Calculated properties

chalcopyrite ZnSiSb₂, p-type carriers by r2SCAN with spin–orbit coupling (remark: The undoped crystal's own electrons and holes change the coefficient by 10 μV/K or more up to 10¹⁹ per cm³ at 900 K, and the second set's often at heavier doping and lower temperature too. Those values hang on the gap, and on giving electrons and holes the same relaxation time. r2SCAN usually makes a gap too narrow. HSE06 gives these bands a gap of 1.02 eV) → S at carrier concentration 1e+18 cm⁻³ and T = 900 K 159 uV/K, S at carrier concentration 1e+19 cm⁻³ and T = 900 K 350 uV/K, S at carrier concentration 1e+20 cm⁻³ and T = 900 K 189 uV/K, S at carrier concentration 1e+21 cm⁻³ and T = 900 K 82 uV/K
SrGaNbO5 (C2/c), holes by r2SCAN with spin–orbit coupling → S at carrier concentration 1e+18 cm⁻³ and T = 900 K 816 uV/K, S at carrier concentration 1e+19 cm⁻³ and T = 900 K 617 uV/K, S at carrier concentration 1e+20 cm⁻³ and T = 900 K 419 uV/K, S at carrier concentration 1e+21 cm⁻³ and T = 900 K 223 uV/K
VBa₂O₂F₅ (P1̄, no. 2), mobile electrons by r2SCAN with spin–orbit coupling (remark: The electrons are so heavy that they may hop rather than move in bands, which the calculation assumes) → S at carrier concentration 1e+18 cm⁻³ and T = 900 K -814 uV/K, S at carrier concentration 1e+19 cm⁻³ and T = 900 K -615 uV/K, S at carrier concentration 1e+20 cm⁻³ and T = 900 K -416 uV/K, S at carrier concentration 1e+21 cm⁻³ and T = 900 K -214 uV/K
KAlB₄H₁₆ (Fddd, no. 70), p-type carriers by HSE06 with spin–orbit coupling → S at carrier concentration 1e+18 cm⁻³ and T = 900 K 831 uV/K, S at carrier concentration 1e+19 cm⁻³ and T = 900 K 632 uV/K, S at carrier concentration 1e+20 cm⁻³ and T = 900 K 434 uV/K, S at carrier concentration 1e+21 cm⁻³ and T = 900 K 239 uV/K
TbNaS₂ (R3̄m, no. 166), p-type carriers by r2SCAN with spin–orbit coupling → S at carrier concentration 1e+18 cm⁻³ and T = 900 K 771 uV/K, S at carrier concentration 1e+19 cm⁻³ and T = 900 K 573 uV/K, S at carrier concentration 1e+20 cm⁻³ and T = 900 K 377 uV/K, S at carrier concentration 1e+21 cm⁻³ and T = 900 K 193 uV/K
Sr2LaBiO6 (R-3), electrons by r2SCAN with spin–orbit coupling → S at carrier concentration 1e+18 cm⁻³ and T = 900 K -699 uV/K, S at carrier concentration 1e+19 cm⁻³ and T = 900 K -501 uV/K, S at carrier concentration 1e+20 cm⁻³ and T = 900 K -306 uV/K, S at carrier concentration 1e+21 cm⁻³ and T = 900 K -130 uV/K
Ca3ZnON2 (P4/mmm), holes by r2SCAN with spin–orbit coupling (remark: The undoped crystal's own electrons and holes change the coefficient by 10 μV/K or more up to 10¹⁹ per cm³ at 900 K, and the second set's often at heavier doping and lower temperature too. Those values hang on the gap, and on giving electrons and holes the same relaxation time. r2SCAN usually makes a gap too narrow. HSE06 gives these bands a gap of 1.47 eV) → S at carrier concentration 1e+18 cm⁻³ and T = 900 K 165 uV/K, S at carrier concentration 1e+19 cm⁻³ and T = 900 K 465 uV/K, S at carrier concentration 1e+20 cm⁻³ and T = 900 K 304 uV/K, S at carrier concentration 1e+21 cm⁻³ and T = 900 K 119 uV/K
beta-MgAgSb (P4/nmm), holes by r2SCAN with spin–orbit coupling (remark: The undoped crystal's own electrons and holes change the coefficient by 10 μV/K or more up to 10²¹ per cm³ at 300 K, up to 10²¹ at 600 K and up to 10²¹ at 900 K, and the second set's often at heavier doping and lower temperature too. Those values hang on the overlap, and on giving electrons and holes the same relaxation time. r2SCAN can close a real gap. HSE06 gives these bands no gap) → S at carrier concentration 1e+18 cm⁻³ and T = 900 K 15 uV/K, S at carrier concentration 1e+19 cm⁻³ and T = 900 K 15 uV/K, S at carrier concentration 1e+20 cm⁻³ and T = 900 K 18 uV/K, S at carrier concentration 1e+21 cm⁻³ and T = 900 K 32 uV/K